Computed values

ordered NiGe0.25Si0.75 [Pmn2_1] by PBEsol (remark: without LO-TO splitting) => top zone-centre optical mode 407 cm⁻¹
Pb2Se3Tl2 [C2/m] by PET-MAD-S 1.6 (machine-learned potential) (remark: without LO-TO splitting) => top zone-centre optical mode 151 cm⁻¹
PtRu4Sc5 [P4/mmm] by PET-OMat-S (machine-learned potential) (remark: without LO-TO splitting) => top zone-centre optical mode 289 cm⁻¹
SrZnO2 [R-3m] by rigid-ion Morse (force field) (remark: doubtful: it relaxed to a cell whose proportions differ from the given one's by over 8%; without LO-TO splitting) => top zone-centre optical mode 792 cm⁻¹
Ag3Au4Sn2 [C2/m] by MACE-MPA-0 (machine-learned potential) (remark: without LO-TO splitting) => top zone-centre optical mode 118 cm⁻¹
Al4RuSc5 [P4/mmm] by SevenNet-0 (machine-learned potential) (remark: without LO-TO splitting) => top zone-centre optical mode 225 cm⁻¹
AgAu6Sn8 [R-3] by PBEsol (remark: without LO-TO splitting) => top zone-centre optical mode 154 cm⁻¹
Bi2SbScSe6 [Cm] by rVV10 (remark: without LO-TO splitting) => top zone-centre optical mode 221 cm⁻¹
Ag2PdF4 [P21/c] by PBEsol (remark: without LO-TO splitting) => top zone-centre optical mode 530 cm⁻¹
Ni8Pt [I4/mmm] by PET-OMat-S (machine-learned potential) (remark: without LO-TO splitting) => top zone-centre optical mode 271 cm⁻¹
AlBIn2Sb4 [Cm] by PBEsol (remark: without LO-TO splitting) => top zone-centre optical mode 518 cm⁻¹
MgPb4S4Se [C2/m] by MACE-MPA-0 (machine-learned potential) (remark: without LO-TO splitting) => top zone-centre optical mode 240 cm⁻¹
AgAu2In [I-4m2] by PBEsol (remark: without LO-TO splitting) => top zone-centre optical mode 146 cm⁻¹
CrNbP [P-62m] by MACE-MPA-0 (machine-learned potential) (remark: without LO-TO splitting) => top zone-centre optical mode 431 cm⁻¹
Al3As5B2 [Imm2] by PET-OMat-S+D3(BJ) (machine-learned potential) (remark: without LO-TO splitting) => top zone-centre optical mode 609 cm⁻¹
Ba2IrNiZn6 [R-3m] by MACE-MPA-0 (machine-learned potential) (remark: without LO-TO splitting) => top zone-centre optical mode 256 cm⁻¹
AlCuPd2 [I4/mmm] by PET-MAD-S 1.6 (machine-learned potential) (remark: without LO-TO splitting) => top zone-centre optical mode 275 cm⁻¹
Ag3GaSr [I4mm] by MACE-MPA-0 (machine-learned potential) (remark: doubtful: it relaxed to a cell whose proportions differ from the given one's by over 8%; without LO-TO splitting) => top zone-centre optical mode 157 cm⁻¹
GePd5RuSi2 [Amm2] by PET-OMAD-S (machine-learned potential) (remark: without LO-TO splitting) => top zone-centre optical mode 382 cm⁻¹
CuKTe [P-6m2] by SevenNet-l3i5 (machine-learned potential) (remark: without LO-TO splitting) => top zone-centre optical mode 173 cm⁻¹
CoNiCu3 [I4mm] by PBEsol (remark: without LO-TO splitting) => top zone-centre optical mode 291 cm⁻¹
HfRuSc4 [P4/mmm] by PET-OMAD-S (machine-learned potential) (remark: without LO-TO splitting) => top zone-centre optical mode 264 cm⁻¹
Ti2VO6 [Pnnm] by CHGNet 0.3.0 (machine-learned potential) (remark: without LO-TO splitting) => top zone-centre optical mode 679 cm⁻¹
Cs3F6Ir [C2/m] by PBEsol (remark: without LO-TO splitting) => top zone-centre optical mode 532 cm⁻¹
BaF6Re [R-3m] by SevenNet-0 (machine-learned potential) (remark: without LO-TO splitting) => top zone-centre optical mode 584 cm⁻¹
CoFe4Pt3 [I4/mmm] by PET-OMat-S (machine-learned potential) (remark: without LO-TO splitting) => top zone-centre optical mode 247 cm⁻¹
AlBaCuSi2 [I-4m2] by PET-MAD-S 1.6 (machine-learned potential) (remark: without LO-TO splitting) => top zone-centre optical mode 345 cm⁻¹
Ag2PdY3 [P4/mmm] by PET-MAD-S 1.6 (machine-learned potential) (remark: without LO-TO splitting) => top zone-centre optical mode 158 cm⁻¹
AlPd2Pt [I4/mcm] by PET-OMAD-S (machine-learned potential) (remark: without LO-TO splitting) => top zone-centre optical mode 288 cm⁻¹
GeLaPtSi [P2_1/m] by PBEsol (remark: doubtful: it relaxed to a cell whose proportions differ from the given one's by over 8%; without LO-TO splitting) => top zone-centre optical mode 339 cm⁻¹
GePdY2 [Amm2] by PBEsol (remark: without LO-TO splitting) => top zone-centre optical mode 197 cm⁻¹
CoNiCu [P4mm] by PBEsol (remark: without LO-TO splitting) => top zone-centre optical mode 296 cm⁻¹